First-principles data

When FeNiRh4Ga2 (space group P4/mmm) is calculated with r2SCAN, the volume scaling exponent of the magnetic moment is 0.50 and the modulus of hydrostatic compression is 219 GPa. We ran HSE06 on NiPt (space group #166) and found that its calculated band gap is 0.0 eV. Measurements on Pt0.5Ni0.5 (alloy, disordered fcc, Fm-3m) find a band gap of 0 eV (a metal, no gap). When K₃SnSb₃ (space group #8) is calculated with r2SCAN+rVV10, the atomic volume is 37 Å³/atom. When Sc₅Mg₂Co₂Pd (space group #127) is calculated with r2SCAN, the worst-axis ρ0λ is 29.6 ×10⁻¹⁶ Ω m². We ran r2SCAN+rVV10 on MoO₃Cl (space group #1) and found that its in-plane me* is 0.29 m_e, its electron density-of-states effective mass is 1.5 m_e, its Nc at 300 K is 4.5e+19 cm^-3, its energy difference between the first and second conduction bands is 1.46 eV, its hole effective mass mp* is 1.5 m_e and its hole eff. mass (in-plane) is 0.98 m_e. When Pd₁₅AuBi₄ (space group #123) is calculated with r2SCAN, the CIELAB lightness L* is 85, the a* coordinate in CIELAB color space is 0.00, the colour coordinate b* is 2 and the C* is 2. We ran r2SCAN+U on Cu₂NiTaO₆ (space group #1) and found that its Cu 3d PDOS per atom integrated over occupied states is 9.1, its DOS-weighted average of E − E_VBM over occupied Cu 3d states is -4.11 eV, its Ni 3d PDOS per atom integrated over occupied states is 8.2, its DOS-weighted average of E − E_VBM over occupied Ni 3d states is -2.78 eV, its Ta 5d PDOS per atom integrated over occupied states is 2.3 and its DOS-weighted average of E − E_VBM over occupied Ta 5d states is -4.43 eV. When NaMgIrO4 (space group Imma) is calculated with r2SCAN shifted to the HSE06 gap, the n∞ is 2.20, the ε_inf is 4.83, the refractive index at 589 nm is 2.44, the Δn(λ → ∞) is 0.449, the Δn at 589 nm is 0.654 and the direct-transition absorption onset at α = 1 × 10⁴ cm⁻¹ is 2.26 eV. We ran r2SCAN shifted to the HSE06 gap on Sr₂SeF₂ (space group #139) and found that its refractive index at 589 nm (E ⊥ c) is 2.02 and its index of refraction for c-polarized light (589 nm) is 1.91. When Cs₄CaMn₃Cl₁₂ (space group #229) is calculated with r2SCAN+U+rVV10, the formation energy relative to the convex hull is 4 meV/atom and the crystallographic density Dx is 3.51 g/cm^3. When Sc₂Fe₂CP₂ (space group #12) is calculated with r2SCAN, the elastic constant C46 is 1.8 GPa. We ran r2SCAN on Y₂ScZr (space group #38) and found that its Y 4d contribution to N(EF) in states per eV per Y atom is 0.83, its Sc 3d contribution to N(EF) in states per eV per Sc atom is 0.85 and its Zr 4d contribution to N(EF) in states per eV per Zr atom is 1.08.